formula & space group & system & theory & remark & result \\
\hline
trigonal GaTaTiC & P-3m1 & - & PBEsol & - & heat of formation -0.72 eV atom⁻¹ \\
orthorhombic In$_2$NiAg$_3$Au$_2$ & Amm2 & - & r2SCAN+rVV10 & - & mean density of states in a window of roughly ±0.2 eV centred on E$_F$ 0.358 states/eV per atom \\
monoclinic SnZrHf$_2$S$_8$ & P2/m & - & r2SCAN+D3(BJ) & - & crystal density 5.021 g/cc; average nearest-neighbor distance 2.543 Å \\
rhombohedral Zn$_5$CdS$_4$Te$_2$ & R3 & - & r2SCAN-L & - & electron band mass 0.17 m0 \\
monoclinic C$_2$H$_2$Cl$_4$ & P2$_1$/c & - & SevenNet-l3i5+D3(BJ) (machine-learned potential) & without LO-TO splitting & maximum zone-center phonon frequency (no LO-TO splitting) 3125 1/cm \\
triclinic C$_{30}$H$_{12}$O$_4$ & P-1 & pressure: 2 GPa & r2SCAN+rVV10 & - & reciprocal of the direction-averaged inverse hole effective mass 1.374 m0 \\
monoclinic Ni$_3$PdFe$_2$Mn$_2$ & C2/m & - & HSEsol & - & mean density of states in a window of roughly ±0.4 eV centred on E$_F$ 0.350 states/eV per atom; maximum local spin moment 4.044 Bohr magnetons \\
Na2Bi2O2SSe & P4mm & - & HSE06+D3 & - & atomic volume 18.7 Å³ per atom \\